Computed values

According to GGA-PBEsol, Rh-site Ti at the [1-10] symmetric tilt Σ3 (112) grain boundary in CsCl-type RhAl (A = 0.87 nm² per solute) (remark: not checked against measurements) has a segregation energy at the most stable site, relative to a substitutional site in bulk RhAl (negative = favorable segregation) of -0.71 eV.